We ran HISS on the MgFeRhPt(1 1 0) surface (F-43m) (d_slab = 6.4 Å) (remark: doubtful: the cells may be in different spin or electronic states, so their differences needn't come from the stated change) and found that its average DOS within approximately ±0.2 eV of the Fermi level is 0.221 states/eV per atom, its near-E_F spin polarization is 1.35 % and its max. atomic spin moment m_s is 3.733 μ_B.

We ran r2SCAN meta-GGA on a neutral Ti vacancy (V_Ti) in Ti3Te (Pm-3n) (32-atom supercell, Ti-rich conditions) and found that its formation energy E_f is 1.09 eV.